Y3Sc2 in R-3m, (11-20) slab, 5.1 Å film by HSE06 hybrid DFT (remark: doubtful: it includes the strain energy of another functional's geometry) -> surface energy per unit area 1.13 J m-2
GaAlTeSe in P3m1 by HISS -> calculated largest energy gap near the Fermi level 1.594 eV, calculated gap between the highest occupied and lowest unoccupied levels 1.594 eV